Calculated properties

Q: What does r2SCAN meta-GGA give for interstitial C at the coincidence interface of B20 CoSi(001) with O-terminated α-quartz SiO2(0001) (solute at its lowest-energy site, one per 1.54 nm², with SiO$_{2}$ strained 2.9% and 1.8% to fit a 8:7 surface-cell match at 0° rotation) (remark: an idealized interface, with no sites tried inside the SiO2; the partner has distorted; may not be fully relaxed; the host has moments that may be an artifact; the interface was relaxed in a higher electronic state)?
A: The nearest Co neighbour distance from the C solute is 1.83 Å, the nearest Si neighbour distance from the C solute is 1.84 Å, the Bader charge on the C solute atom is -1.51 e and the Voronoi cell volume of the C solute is 9.0 Å^3.